{"formula": "BaYCuTe2Se", "sg": "Cmcm", "xc": "r2SCAN+rVV10 with HSE06 band edges", "p-type doping limit above the VBM [eV]": -0.30, "depth of the n-type pinning level below E_C [eV]": 0.33}
{"formula": "RhSbS3", "sg": "Pnma", "xc": "r2SCAN with HSE06 band edges", "remark": "only lower bounds", "p-type doping limit above the VBM [eV]": 0.18, "depth of the n-type pinning level below E_C [eV]": 0.22}
{"formula": "Mg2SnGeP4", "sg": "I-4", "xc": "r2SCAN with HSE06 band edges", "p-type doping limit above the VBM [eV]": 0.64, "depth of the n-type pinning level below E_C [eV]": 0.38}
{"formula": "La3ZnAlS7", "sg": "P6_3", "xc": "r2SCAN with HSE06 band edges", "p-type doping limit above the VBM [eV]": 0.52, "depth of the n-type pinning level below E_C [eV]": 0.91}
{"formula": "monoclinic Dy2O3", "sg": "C2/m", "xc": "r2SCAN with HSE06 band edges", "remark": "only lower bounds", "p-type doping limit above the VBM [eV]": 0.99, "depth of the n-type pinning level below E_C [eV]": -0.31}
{"formula": "CuTiPSe5", "sg": "P-1", "xc": "r2SCAN+rVV10 with HSE06 band edges", "p-type doping limit above the VBM [eV]": -0.30, "depth of the n-type pinning level below E_C [eV]": -0.23}
{"formula": "AlVO4", "sg": "C2/m", "xc": "r2SCAN with HSE06 band edges", "remark": "only lower bounds", "p-type doping limit above the VBM [eV]": 1.94, "depth of the n-type pinning level below E_C [eV]": 0.00}
{"formula": "ordered Ba0.5Ca0.5O", "sg": "Pnma", "xc": "r2SCAN with HSE06 band edges", "remark": "only lower bounds", "p-type doping limit above the VBM [eV]": 0.24, "depth of the n-type pinning level below E_C [eV]": -0.12}
{"formula": "AgInTeS", "sg": "Cc", "xc": "r2SCAN+rVV10 with HSE06 band edges", "p-type doping limit above the VBM [eV]": 0.13, "depth of the n-type pinning level below E_C [eV]": 0.07}
{"formula": "Sr2GeO4", "sg": "Pna2_1", "xc": "r2SCAN with HSE06 band edges", "p-type doping limit above the VBM [eV]": 1.35}
{"formula": "CdIn2GeAs4", "sg": "I-42m", "xc": "r2SCAN+rVV10 with HSE06 band edges", "p-type doping limit above the VBM [eV]": 0.12, "depth of the n-type pinning level below E_C [eV]": -0.31}
{"formula": "Ca4AsPO", "sg": "I4mm", "xc": "r2SCAN with HSE06 band edges", "p-type doping limit above the VBM [eV]": -0.15, "depth of the n-type pinning level below E_C [eV]": -0.28}
{"formula": "HgZnSe2", "sg": "I-42d", "xc": "r2SCAN+rVV10 with HSE06 band edges", "p-type doping limit above the VBM [eV]": -0.33, "depth of the n-type pinning level below E_C [eV]": -0.37}
{"formula": "InAlTe3", "sg": "Cc", "xc": "r2SCAN+rVV10 with HSE06 band edges", "p-type doping limit above the VBM [eV]": -0.11, "depth of the n-type pinning level below E_C [eV]": 0.07}
{"formula": "CdZn2Te3", "sg": "Cc", "xc": "r2SCAN+rVV10 with HSE06 band edges", "p-type doping limit above the VBM [eV]": -0.48, "depth of the n-type pinning level below E_C [eV]": 0.23}
{"formula": "ordered Mg0.25Cd0.75S", "sg": "P-43m", "xc": "r2SCAN+rVV10 with HSE06 band edges", "p-type doping limit above the VBM [eV]": 0.17, "depth of the n-type pinning level below E_C [eV]": -0.59}